[r²SCAN] amorphous Ga-Zn oxide (Ga:Zn = 1:1), Ga atom (bonded to 4 O; 3.04 Å from the defect) at an O vacancy holding one H (charge +1; as H on metal; the missing O was bonded to 1 Ga and 2 Zn; nearest metals Zn at 1.7 Å, Zn at 2.0 Å, Ga at 2.9 Å, Ga at 3.0 Å and Ga at 3.4 Å) (remark: such values missed their lab check; a learned potential made the glass): ⁷¹Ga quadrupole coupling constant (C_Q) = 14.5 MHz, electric-field-gradient (EFG) asymmetry η = 0.69
[r²SCAN] In-Ga-Zn oxide (amorphous, 1:3:2 metal atomic ratio), O atom (bonded to 1 Ga and 3 Zn; 3.06 Å from the defect) at interstitial H (charge -1; as a hydroxyl; nearest metals Ga at 2.3 Å, Zn at 2.4 Å, Zn at 2.7 Å, In at 2.8 Å and Ga at 2.8 Å) (remark: not checked against measurements; a learned potential made the glass; metals trap two of the electrons, and in HSE06 such forms are almost never as stable as charge +1; includes a lasting rearrangement of the glass; without the cell's charged background, about 0.2 eV higher per unit of positive charge; with the core hole its sign may differ): initial-state oxygen 1s core-electron binding energy minus its mean value in the film without defects = 0.20 eV, initial-state oxygen 1s core-electron binding energy minus that of the same atom without the defect = 0.31 eV
[r²SCAN+rVV10] boron nitride in No. 194, layered hexagonal structure, in shear on (0001) along [1-100], other stresses relaxed: separation of the boron–nitrogen neighbours most extended by the load when sheared to 0% strain = 1.443 angstrom, separation of the boron–nitrogen neighbours most extended by the load when sheared to 1.4% strain = 1.443 angstrom, separation of the boron–nitrogen neighbours most extended by the load when sheared to 3.5% strain = 1.443 angstrom, separation of the boron–nitrogen neighbours most extended by the load when sheared to 5.2% strain = 1.443 angstrom, separation of the boron–nitrogen neighbours most extended by the load when sheared to 6.1% strain = 1.443 angstrom, separation of the boron–nitrogen neighbours most extended by the load when sheared to 7% strain = 1.443 angstrom
[PBEsol on HSE06 geometries] baddeleyite-type hafnia, F_O–Sr_Hf, charge 0, spin 1/2, on the O site with 3 Hf at a mean 2.08 Å, about C1 symmetry, nucleus: Hf with 7 O at 2.03 to 2.27 Å, 3.91 Å from the atom with the most spin (remark: this charge is never the stable one; the isotropic part lacks core polarization): isotropic hyperfine coupling constant of ¹⁷⁷Hf = 4.29 MHz, ¹⁷⁷Hf anisotropic hyperfine parameter b (A∥ = a + 2b) = 3.89 MHz
[r²SCAN+rVV10] pristine Si(001)(2×1), band of the rock of PH2 bonded to Si (one mode per cell) at the reacting site after the step PH3(g) → PH2* + H* (at the two atoms of one dimer (bare Si and bare Si)), 2.4 nm² cell (remark: not checked against measurements; the product may have lower forms): absolute IR intensity A per cell (E-field perpendicular to the surface) = 2.1 km/mol
[ωB97M-V/SMD//B3LYP-D4 with no outer waters] [Hg(C2H3O2)(OH)(H2O)2] in water, distorted seesaw, singlet, ligand bound by 1 carboxyl O; ligand, in any protonation state: acetate: q_IAO(Hg) = 1.35 e, IAO-based charge of coordinated acetate = -0.72 e, hydroxide ligand IAO charge = -0.66 e, average intrinsic atomic orbital (IAO) charge per coordinated water molecule = 0.02 e, most positive H atomic charge (IAO) = 0.419 e
[HSE06+rVV10 on r²SCAN+rVV10 geometries] one Sc atom on free-standing monolayer 1H-WS2 with a vacancy of one W and three of its S neighbours (cut from the upper face) (remark: not checked against measurements; leaving the opening costs more): penetration barrier from above, relative to the landing site = 0.26 eV, Ea for penetration of the sheet from below, from the landing site = 0.06 eV
[RPBE on r²SCAN geometries] NiSi2 in Fm-3m, dissolved Zn, rich limits set by the pure elements or spontaneous vacancies, ignoring other compounds (remark: the same calculation in r2SCAN missed its lab check; this route is in doubt): equilibrium Ea for Si-vacancy-assisted diffusion from the ground-state site, Ni-rich = 1.52 eV, equilibrium activation energy for diffusion by the Si vacancy mechanism, relative to its most stable site (Si-rich limit) = 1.99 eV